With HSE06, we obtain for AlGa4N3As2 (P1) a reciprocal of the direction-averaged inverse hole effective mass of 1.327 mₑ and a mixing energy relative to Ga5N3As2 and Al5N3As2 in the C2 structure of 9.215 meV/atom.
Calculations on Hf3Ti3CuTe2 (P-62m) with LDA yield a density of states N(E) averaged over approximately EF ± 0.4 eV of 0.799 states/eV per atom.
With PBEsol, we obtain for Zn substituting for Ag in AgCuIn2Te4 (I-42m) (1 in 4) a substitution energy E_sub of 0.03 eV.
With HSE06, we obtain for a (110) slab of Sc4CoNi3 (P4/mmm) (slab thickness = 11.0 Å) (remark: doubtful) a density of states N(E) averaged over approximately EF ± 0.2 eV of 0.361 states/eV per atom.
With HSE06, we obtain for Y3Ir2In4 (P-6) a bulk modulus K of 93 GPa.
Calculations on P on the Mo site in MoO3-II (1 out of 8) with LDA yield a total magnetization of the cell of 1 Bohr magnetons and a max. atomic spin moment ms of 0.571 Bohr magnetons.
With rVV10, we obtain for 2H-VSe2 (P63/mmc) (remark: doubtful: the moment doesn't fit the electron count, so bands are partly filled on this k-mesh) a density of states N(E) averaged over approximately EF ± 0.4 eV of 0.451 states/eV per atom, a spin polarization near EF of -36.27 % and a max. atomic spin moment ms of 0.911 Bohr magnetons.
With LDA, we obtain for C substituting for N (site 1 of 6) in Sc4InAlN6 (Pmm2) (1 in 24) (remark: doubtful: it includes the strain energy of another functional's geometry) a substitution energy E_sub of 4.54 eV.
Calculations on HfNbC (Cm) with vdW-DF2 yield a density of states N(E) averaged over approximately EF ± 0.4 eV of 0.715 states/eV per atom.
With r2SCAN+SOC, we obtain for FrNaH2 (P4/nmm) an electron effective mass of 0.44 mₑ.
With HSE06, we obtain for a slab model of the (001) surface of CoCr2Te4 (approximately 12 Å thick, indexed in the unit cell of the ordered structure) a density of states N(E) averaged over approximately EF ± 0.2 eV of 0.304 states/eV per atom, a spin polarization near EF of 58.97 % and a max. atomic spin moment ms of 3.600 Bohr magnetons.
With HSE06, we obtain for a (110) slab of InNiSb (F-43m) (slab thickness = 8.7 Å) (remark: doubtful: it includes the strain energy of another functional's geometry) a surface energy of 0.64 J m-2.
Calculations on a (110) slab of PtCu4 (I4/mmm) (slab thickness = 7.7 Å) with BEEF-vdW yield a work function of 5.08 eV.
Calculations on Au substituting for Pd (site 1 of 4) in CoPdNi (P3m1) (8.33% Au) with PBEsol yield a density of states N(E) averaged over approximately EF ± 0.4 eV of 1.193 states/eV per atom, a spin polarization near EF of -61.44 %, a total magnetization of the cell of 32.25 Bohr magnetons and a max. atomic spin moment ms of 1.842 Bohr magnetons.
Calculations on AgPtAu2Al4 (P21) with r2SCAN+SOC yield a density of states N(E) averaged over approximately EF ± 0.4 eV of 0.169 states/eV per atom.
With r2SCAN+D3(BJ)-ATM, we obtain for Al on the In site (4-fold site) in ScIn2S4 (Imma) (1 out of 8) a substitution energy E_sub of -0.99 eV.
Calculations on NiAuTe4 (P2/m) with r2SCAN yield a volume per atom of 26.3 Å³ per atom.
With HSEsol, we obtain for V2Pd5Au (I4/mmm) (remark: not the ground state) a net spin moment of 0.48 μB per atom.
Calculations on ScFeAl2 (P4/mmm) with r2SCAN yield a ΔEf of -0.32 eV/atom.
Calculations on S on the N site (next to 1 Nb, 1 Ta and 4 Ti) in Ti2TaNbN4 (I4/mmm) (1 out of 20) with r2SCAN yield a density of states N(E) averaged over approximately EF ± 0.4 eV of 0.416 states/eV per atom.
Calculations on the (100) surface of YRuZn2 (I4/mmm) (6.0 Å film) with HSE06 yield a density of states N(E) averaged over approximately EF ± 0.2 eV of 0.652 states/eV per atom.
With HSE03, we obtain for a (100) slab of Ni3Si (I4/mmm) (slab thickness = 5.2 Å) a work function of 4.81 eV.
Calculations on GeBi2Se4 (Cm) with HSE03 yield a computed energy gap of 0.42 eV.
With r2SCAN, we obtain for TiVO4 (P212121) a max. atomic spin moment ms of 0.825 Bohr magnetons and a mixing energy relative to TiO2 and VO2 in the Pbca structure of 13.48 meV/atom.
With r2SCAN, we obtain for Y4HfZr2O12 (P-1) a volume per atom of 13.2 Å³ per atom.
With mBEEF, we obtain for a (110) slab of Pt2PdB (Cmcm) (slab thickness = 9.7 Å) (remark: doubtful: it includes the strain energy of another functional's geometry) a surface energy of 1.62 J m-2.
Calculations on a (11-20) slab of NbPtCu (P-6m2) (slab thickness = 6.5 Å) with r2SCAN yield a work function of 4.78 eV.
With PET-OMat-S (machine-learned potential), we obtain for Hf3Zr2MnGaSb2 (Amm2) a bulk modulus K of 103 GPa.
Calculations on Zr3TiFe2As3 (Amm2) with r2SCAN yield a volume per atom of 16.5 Å³ per atom.
Calculations on a (110) slab of Ti5WCo4 (P4/mmm) (slab thickness = 6.4 Å) with r2SCAN yield a computed energy gap of 0.00 eV.
With HSE06, we obtain for a (100) slab of Ru3Co3Ni2Al4 (P2/m) (slab thickness = 6.1 Å) a density of states N(E) averaged over approximately EF ± 0.2 eV of 0.290 states/eV per atom, a spin polarization near EF of 8.52 % and a max. atomic spin moment ms of 1.806 Bohr magnetons.
With OFR2, we obtain for NbZrTi2As2 (Cmcm) a volume per atom of 16.7 Å³ per atom.